{"compound": "the aqueous cleavage of the Si-O bond of SiF3-OAs(OH)2 (a cluster model of arsenic-doped oxide) by H3PO4", "system": "3 further explicit waters, etchant at 1 mol/L, associative path", "method": "r2SCAN-D4/SMD//B3LYP-D4", "remark": "this method missed its lab check", "relative Gibbs energy of the pre-reactive complex (25 °C, separated reactants as zero) [kJ mol⁻¹]": 5.7, "Gibbs energy of activation Δ‡G for TS1 measured from the isolated reactants (formation of the Si-O bond, 25 °C) [kJ mol⁻¹]": 20.2, "Gibbs free energy of the first intermediate (adduct) relative to the separated reactants at 25 °C [kJ mol⁻¹]": 7.2, "relative free energy of TS2 at 25 °C (Si-O bond formation, separated reactants taken as zero) [kJ mol⁻¹]": 31.2, "G(INT2, adduct) − G(separated reactants) at 25 °C [kJ mol⁻¹]": 18.8, "G_rel of the 3rd intermediate (adduct, T = 25 °C, zero at isolated reactants) [kJ mol⁻¹]": 15.0}
{"compound": "water-induced Si–N bond scission in aqueous Si(CH₃)₃-NHSiH₃ (a molecular model of SiCN)", "system": "in neat water with 3 additional explicit waters, direct route without adduct formation", "method": "ωB97M-V/C-PCM//B3LYP-D4", "remark": "this method missed its lab check", "relative Gibbs energy of the pre-reactive complex (25 °C, separated reactants as zero) [kJ mol⁻¹]": 24.8, "ΔG_TS vs. isolated reactants (Si–O formation + Si–N scission + H transfer, T = 25 °C) [kJ mol⁻¹]": 134.1, "product-complex free energy at 25 °C, referenced to the free reactants [kJ mol⁻¹]": -10.9}